Calculated properties

crystal; space group; functional; average interband ε_2 from 800 to 2500 nm; volume-normalized absorption cross-section of a small spherical particle in water, averaged over λ = 700–1350 nm [μm² per μm³]; volume-normalized absorption cross-section of a small spherical particle in water, averaged over λ = 400–700 nm [μm² per μm³]
Sc3Bi2Se (scandium bismuth selenide); Fddd; DFT-r2SCAN; 11.2; 6.5; 13.4